First-principles data

| crystal | symmetry | system | functional | remark | result |
|---|---|---|---|---|---|
| 8-formula-unit CaTiO3 perovskite supercell with 1 Nb substituted for Ti and 1 N for O | - | stress-free P1 cell, most stable ordering found, pseudocubic frame with a ≤ b ≤ c, single-domain state at 0 K, strain held fixed | r2SCAN+rVV10 with PBEsol's Born charges and ε∞ | this method missed its lab check; functionals disagree on how polar it is; the cell is polar, so this may be a frozen ferroelectric's response; r2SCAN+rVV10 overestimates undoped CaTiO3's permittivity | average static dielectric constant 152; static dielectric constant ε0 in the a direction 162; static dielectric tensor component εbb 183; static permittivity parallel to the c axis 111 |
| reduced-density amorphous InGaZnO4 (ρ = 4.75 g cm⁻³) | - | Zn atom (bonded to 4 O at 1.89 to 2.48 Å), quenched, defect-free, sample ID 6 | HSE06 on r2SCAN geometries | such values missed their lab check; a learned potential made the glass | ⁶⁷Zn NMR quadrupolar coupling parameter C_Q 42.5 MHz |
| amorphous Al2O3 with 7.2 OH per 100 Å² of surface | - | reaction MoCl5 → MoCl4* + Cl* at a full inhibitor layer of hexafluoroacetylacetone (enol) (bound by Hhfac + OH* → C5HO2F6* + H2O; 2.7 per nm²), less one molecule per cell,, 1.11 nm² supercell, gas pressure 10 Pa | transition-state theory on r2SCAN+rVV10 | not checked against measurements; one patch of a glass that a learned potential made; the slab has a lower form; with estimated vibrations | log10 A (s⁻¹), reaction from the adsorbed state, 400 °C 11.9; log10 of the first-order rate constant for reaction of the adsorbed species, in s⁻¹, at 400 °C 6.7 |
| antipolar orthorhombic (Pbca) ZrO2 with Ce on 12.5% of the cation sites, with the dopants filling adjacent cation planes in turn, normal to the polar phase's b axis | - | stress-free, Zr28Ce4O64 cell | r2SCAN meta-GGA | not checked against measurements | relative energy with respect to the ferroelectric Pca2_1 phase -2.4 meV per formula unit |
| reaction Al(iPr-amd)Cl* → AlCl* + iPr-amd* on Al/Co-terminated CoAl(110) | - | iPr-amd: N,N'-diisopropylacetamidinate | harmonic transition-state theory on RPBE//rev-vdW-DF2 | the program warned about an electronic state | log10 kf(200 °C) in s⁻¹ -4.0; log10 kf(300 °C) in s⁻¹ -1.4; log10 kf(400 °C) in s⁻¹ 0.4 |
| Br2 adsorbed on Ru(0001), with a quarter layer of O in hcp hollows (2×2) | - | coverage 0.99 per nm², reacted: split into 2 × Br (on Ru), 1 Br-Br bond opened | r2SCAN+rVV10 | not checked against measurements | reactive adsorption energy from the gas (negative if exothermic) -4.32 eV |
| hydrogenated amorphous silicon, with 10% H (modelled as H12Si108) | - | reaction Si-H + HF → Si-F + H2 of one molecule with one Si-H bond, at one 1.49 Å bond picked for a low transition state, with the attacked Si bonded to H at 1.49, H at 1.49, Si at 2.30 and Si at 2.30 Å, and the leaving H to Si at 1.49 Å, the 2nd of 2 such, in the product | r2SCAN+rVV10 | a learned potential made the glass | Si···F separation of the attacked centre and the guest molecule's F 1.63 angstrom |
| diamond cubic Si | Fd-3m | C on Si's site next to a vacancy of Si, charge +1, spin 1/2, about C3v symmetry, nucleus: Si with 4 Si at 2.35 to 2.41 Å, 3.75 Å from the atom with the most spin, mean of 6 alike | HSE06 hybrid DFT | sensitive to the k-mesh; the isotropic part lacks core polarization | smallest-magnitude principal value of the ²⁹Si hyperfine tensor -5.40 MHz; ²⁹Si A-tensor principal component of second-largest magnitude -5.84 MHz; ²⁹Si principal hyperfine coupling constant of largest magnitude -10.1 MHz |
| bond cleavage in gaseous CH2⁻ yielding CH⁻ and a neutral H atom | - | - | ωB97M-V//ωB97X-D3(BJ) | not checked against measurements | dissociation energy at 0 K 3.71 eV |
| N-doped amorphous In-Zn-O (one N_O, In:Zn = 1:2) | - | site mean, EF set to the CBM, μ values = ½E(N2) and ½E(O2) | DD-PBE0 | a learned potential made the glass; not checked against measurements, and a related check on crystals missed; a single hole may be bound too weakly | formation energy at charge 0 4.68 eV |
| monoclinic HfO2 | P21/c | Si on Hf's site next to interstitial O, charge -1, spin 1/2, about C1 symmetry, nucleus: O with 3 Hf at 2.09 to 2.15 Å, 4.45 Å from the atom with the most spin | HSE06 hybrid DFT | this charge is never the stable one | ¹⁷O A-tensor eigenvalue of smallest magnitude -4.63 MHz; ¹⁷O principal hyperfine coupling constant (middle by magnitude) -4.69 MHz; oxygen-17 hyperfine interaction tensor eigenvalue farthest from zero -12.5 MHz; A_iso^core(¹⁷O) 1.92 MHz |
| Sm-substituted m-phase HfO2 (P21/c) with a Sm cation fraction of 12.5% and a compensating O-vacancy fraction of 3.12% | - | unstressed, disorder represented by a single Hf28Sm4O62 quasirandom cell | r2SCAN meta-GGA | - | mean static dielectric constant at fixed strain 18.0; minimum principal static dielectric constant (clamped, constant strain) 15.5; intermediate principal value of the clamped static dielectric tensor 18.5; largest principal static εr at constant strain 20.0 |
| wurtzite GaN | P63mc | vacancy of Ga, net spin 0 μB at charge +1 and 1 μB at charge 0, in a metastable form at charge 0 | HISS | the spin is unsure; may be a broken-symmetry spin state; such values missed their lab check | Franck–Condon shift dFC in charge state +1, from the geometry of charge state 0 0.73 eV; dimensionless Huang–Rhys coupling constant S for the defect relaxing in charge state +1 from its charge 0 geometry 18; effective vibrational energy ħΩ of the charge +1 state along the +1/0 configuration coordinate 36 meV; Franck–Condon shift dFC in charge state 0, from the geometry of charge state +1 0.72 eV; dimensionless Huang–Rhys coupling constant S for the defect relaxing in charge state 0 from its charge +1 geometry 17; effective vibrational energy ħΩ of the charge 0 state along the +1/0 configuration coordinate 37 meV |
| α-cristobalite SiO2(101) with 4.9 single silanols per nm² | - | etch step (*O)3SiF + PF5(g) → (*O)2SiF2 + *OPF4 (PF5 breaking the Si-O back bond), 1.63 nm² cell | RPBE//r2SCAN+rVV10 | not checked against measurements | binding energy of the reactant to the surface (negative if bound) 0.17 eV; E_rxn (product minus isolated reactants) 1.67 eV; reaction energy from separated reactants to product at the most favorable site found 1.73 eV |
| SiO2-on-Si3N4 structure | - | O atom (bonded to 2 Si at 1.63 to 1.66 Å with an angle of 121°; 1.0 Å into the amorphous Si3N4 from the interface) in a stack | PBEsol ΔSCF on HSE06 geometries | atoms' shifts narrowly missed their lab check; one small model of the interface; includes this model's interface dipole | O 1s CLS vs. mean BE inside a-SiO2 -0.61 eV; O 1s binding-energy shift in the initial-state approximation, referenced to the mean line inside the amorphous SiO2 layer 0.06 eV; final-state contribution to the O 1s core-level shift relative to the mean line inside the amorphous SiO2 -0.67 eV |
| the gas-phase dissociation InCl(NMe3)⁺ → In(NMe3) + Cl⁺ | - | - | ωB97M-V//ωB97X-D3(BJ) | not checked against measurements | dissociation energy at 0 K 9.84 eV |
| amorphous phase of In-Ga-Zn-O with 3:1:1 cation stoichiometry | - | O atom (bonded to 1 In and 3 Zn at 1.96 to 2.14 Å), quenched, defect-free, sample ID 4 | LAK on r2SCAN geometries | such values missed their lab check; a learned potential made the glass | ¹⁷O QCC (C_Q) 3.23 MHz |
| amorphous In-Ga-Zn oxide (In:Ga:Zn = 3:1:2) | - | In atom (bonded to 5 O; to 6 O without the defect; 2.42 Å from the defect) at an O vacancy (charge +2; the missing O was bonded to 3 In and 1 Zn; nearest metals Zn at 1.9 Å, In at 2.3 Å, In at 2.4 Å, In at 2.6 Å and In at 3.4 Å) | r2SCAN meta-GGA | not checked against measurements; a learned potential made the glass; includes a lasting rearrangement of the glass; without the cell's charged background, about 0.2 eV higher per unit of positive charge; with the core hole its sign may differ | initial-state chemical shift of the In 1s binding energy from its mean in the defect-free film 0.21 eV; initial-state ΔBE(In 1s) vs. the same atom without the defect 0.47 eV |
| bare Ir(111) | - | N atom (bonded to 3 H, and to Ir of the surface) of intact adsorbed NH3, coverage 0.98 per nm² | PBEsol ΔSCF on r2SCAN+rVV10 geometries | not checked against measurements | nitrogen 1s core-electron binding energy shift (ΔCEBE) from N bonded to 3 H in gaseous NH3, after addition of the work function of the surface without adsorbate 0.19 eV |
| amorphous In-Ga-Zn oxide (In:Ga:Zn = 2:1:1) | - | Zn atom (bonded to 3 O; to 4 O without the defect; 2.26 Å from the defect) at an O vacancy (charge 0; the missing O was bonded to 2 In and 2 Zn; nearest metals In at 1.3 Å, In at 1.8 Å, Zn at 2.3 Å, Zn at 2.7 Å and Ga at 3.5 Å) | r2SCAN meta-GGA | such values missed their lab check; a learned potential made the glass; includes a lasting rearrangement of the glass | ⁶⁷Zn NMR quadrupolar coupling parameter C_Q 47.6 MHz; asymmetry parameter η of the electric field gradient tensor 0.48 |
| SnO2:Ta (P42/mnm, 6.25% of the Sn sublattice, [Ta] = 1.7×10²¹ cm⁻³) | - | periodically doped with neutral impurities, r2SCAN cell parameters from before doping, excluding SOC | TASK on r2SCAN geometries | not checked against measurements; dopant states pin the Fermi level, so the carrier count is an estimate | ΔEV on doping (host-core aligned) -0.063 eV; Bloch character retained by the valence band edge 99 %; percentage contribution of tantalum to the valence band maximum (VBM) 0.0 %; EC(doped) − EC(undoped) with the host cores aligned 0.099 eV; CBM spectral weight 95 %; fraction of the conduction band edge state on tantalum 1.9 % |
| Au adsorbed on free-standing single-layer GaSe | - | - | r2SCAN+rVV10 | not checked against measurements | neutral-state formation energy with face-centred cubic gold as the reference phase 2.89 eV |
| 2×1-reconstructed Ge(001), otherwise H-terminated | - | reaction GeH3* + H* → GeH2* + H2(g) (elimination from an adsorbed fragment; the group's H leaves with the other site's H) at the two atoms of one dimer (Ge-GeH3 and Ge-H), lateral cell area of 2.56 nm² | r2SCAN+rVV10 | - | ΔZPE‡ -0.10 eV |
| second intermediate in the aqueous cleavage of the Si-N bond of Si(NH2)3-NHSiH3 (a cluster model of silicon nitride) by HF with HCl | - | 3 further explicit waters, etchant at 1 mol/L, its parts already together, associative path; at this point: adduct | ωB97M-V/SMD//B3LYP-D4 | - | WBI(Si–N_leaving) 0.67; IAO atomic charge at the Si centre 1.76 e; IAO charge q(N) of the leaving atom -1.20 e |
| gaseous GaMe2I | - | name: iododimethylgallium | binary-encounter-Bethe (BEB) theory on Hartree-Fock orbitals with an ωB97M-V threshold | not checked against measurements | peak electron-impact TICS 14.1 Å²; electron energy at which the ionization cross section peaks 64 eV |
| B-Ta2O5 | C2/c, No. 15 | Mo in an interstitial position | r2SCAN with HSE06 band edges | a lower state may be missing; less sure for a partly filled d or f shell; an unsure finite-size correction; the host's gap is unsure | (6+/5+) defect level above the top of the valence band 2.00 eV; (6+/5+) defect level below the bottom of the conduction band 2.74 eV; (5+/4+) defect level above the top of the valence band 2.32 eV; (5+/4+) defect level below the bottom of the conduction band 2.42 eV; (4+/3+) defect level above the top of the valence band 2.64 eV; (4+/3+) defect level below the bottom of the conduction band 2.10 eV |
| 3C-SiC | - | Hf substituting for C, q = 0, Hf displaced into an interstitial–vacancy-like geometry, n_def = 1 × 10²⁰ cm⁻³ | PBEsol (partly with r2SCAN force constants) + T-matrix and Boltzmann transport | the same calculation in r2SCAN missed its lab check; may not be converged in the phonon mesh; from a small supercell, whose images affect the defect strongly | lattice thermal conductivity κL at 300 K for a boundary mean free path of 20 nm 24.3 W/m·K; lattice thermal conductivity κL at 300 K for a boundary mean free path of 100 nm 44.3 W/m·K; lattice thermal conductivity κL at 300 K for a boundary mean free path of 1000 nm 61.8 W/m·K |
| loss of one Cl atom from adsorbed Ta(CH3)2Cl to the surface, forming Ta(CH3)2* and Cl*, on Al-terminated Al3Ta(110) | - | - | RPBE//rev-vdW-DF2 | - | activation energy (Ea) relative to the adsorbed reactant state 0.41 eV |
| gas-phase dissociation GaH(NEtMe)⁻ → GaH + NEtMe⁻ | - | - | ωB97M-V//ωB97X-D3(BJ) | not checked against measurements | dissociation energy at 0 K 2.31 eV |
| amorphous In-Zn-O with In:Zn = 1:1 | - | O atom (bonded to 3 In and 2 Zn; to 2 In and 2 Zn without the defect; 3.83 Å from the defect) at an O vacancy (charge +2; the missing O was bonded to 3 In and 1 Zn; nearest metals Zn at 2.1 Å, In at 2.2 Å, In at 2.5 Å, In at 2.7 Å and Zn at 3.4 Å) | LAK on r2SCAN geometries | such values missed their lab check; a learned potential made the glass | ¹⁷O QCC (C_Q) -2.49 MHz |
| amorphous In-Ga-O with In:Ga = 2:1 | - | Ga atom (bonded to 5 O at 1.87 to 1.96 Å), quenched, defect-free, sample ID 1 | r2SCAN with semicore states | such values missed their lab check; a learned potential made the glass | ⁷¹Ga C_Q 13.8 MHz |
| RuSi | Pm-3m, No. 221 | freestanding (100) thin film (t = 0.44 nm), conduction along [010] at 300 K, 3 layers of atoms, each face ending in silicon | r2SCAN meta-GGA | not checked against measurements | ballistic conductance per unit width at E − EF = -0.2 eV 4.70 G₀/nm; ballistic conductance per unit width at E − EF = -0.1 eV 4.83 G₀/nm; ballistic conductance per unit width at E − EF = +0.1 eV 5.34 G₀/nm; ballistic conductance per unit width at E − EF = +0.2 eV 5.70 G₀/nm |